Calculations on rhombohedral Bi3 K1 Mg2 Zn2 (R-3m) with PET-OMat-S (machine-learned potential) (remark: doubtful: the cell and its end members may not have kept one structure) yield an energy of mixing from KMg4Bi3 and KZn4Bi3 in the R-3m structure of -17.45 meV/atom.

Calculations on the (110) surface plane of tetragonal C2 Hf2 N3 Zr3 (I4/mmm) (t_film = 9.2 Å) with HSEsol yield a density of states within about 0.2 eV of the Fermi level of 0.163 states/eV per atom.

With HSE06 hybrid DFT, we obtain for substitutional iridium on the cobalt site in orthorhombic Ag1 Co1 F4 (Cmmm) (1/4 substitution) (remark: not the ground state; doubtful: the run may have ended in a false, metastable or unconverged electronic or spin state) a calculated widest gap near the Fermi level of 0.997 eV and a calculated gap between filled and empty levels of 0.000 eV.

With HSE12s, we obtain for the (11-20) surface of CsYbS2 (R-3m) (5.9 Å film) (remark: 4f levels left out) an electron affinity of 1.71 eV.

With DFT (PBEsol), we obtain for substitutional silver on the ruthenium site (next to 8 Al, 2 Co, 1 Ni and 3 Ru) in orthorhombic Al6 Co1 Ni2 Ru3 (Amm2) (1/6 substitution) a substitution energy of 1.22 eV.

Calculations on a two-dimensional (2D) nanosheet of trigonal ordered In0.5Ga0.5Se (P3m1) (1L) with PBEsol+D3 (remark: doubtful) yield an ionization energy of 5.82 eV.

Calculations on the (100) surface of PdCuAsO (P4/nmm) (7.8 Å film) with HSE06 hybrid DFT yield a work function of 5.07 eV.

With HSE06 hybrid DFT, we obtain for TmPd2Sn (Fm-3m) a magnetic moment of 0.47 μB per atom.

Calculations on the (010) surface plane of monoclinic ordered Si0.5Ge0.5 (P2_1/m) (H-passivated thin film, t = 5.9 Å) with DFT-LDA yield a calculated band gap of 1.41 eV. As measured, Si0.5Ge0.5 (alloy, amorphous) has an optical gap of 1.45 eV (film, hydrogenated a-Si,Ge:H, about 50 at.% Ge, glow discharge, Tauc plot).

Calculations on substitutional copper on the platinum site (next to 3 Al and 5 Ru) in monoclinic Al4 Ni1 Pt4 Ru3 (Cm) (1/12 substitution) with HSE06 hybrid DFT (remark: doubtful: it includes the strain energy of another functional's geometry) yield a substitution energy of 1.27 eV.

With DFT (PBEsol), we obtain for tetragonal Ba2 In3 Sn1 Zn4 (P-4m2) a density of states within about 0.4 eV of the Fermi level of 0.412 states/eV per atom.

Calculations on Li substituting for Ge in orthorhombic CuGeO3 (Pmma) (1 in 6) with rVV10 (remark: not the ground state; doubtful: the moment doesn't fit the electron count, so bands are partly filled on this k-mesh) yield a net spin moment of the cell of 5.151 μB and a largest spin moment on one atom of 0.578 μB.